According to EAM (force field), FeNi₆Al in P4/mmm, no. 123 has a lowest zone-centre optic mode frequency (negative when imaginary) of 121.8 cm^-1.
According to PET-OMat-S (machine-learned potential), YSc₂Al₃N₆ in C2, no. 5 has a lowest zone-centre optic mode frequency (negative when imaginary) of -51.69 cm^-1.